When Cu4 Hg1 In1 (F-43m) is calculated with DFT-r2SCAN, the bulk elastic modulus is 115 GPa.
When C2 Mo2 Ti1 (C2/c) is calculated with DFT-r2SCAN, the bulk elastic modulus is 243 GPa.
We ran r2SCAN+rVV10 on Bi7 Cs3 Se12 (Cm) and found that its bulk elastic modulus is 32 GPa.
When Sn2O(PO4)2 (C2/m) is calculated with DFT-r2SCAN, the bulk elastic modulus is 104 GPa.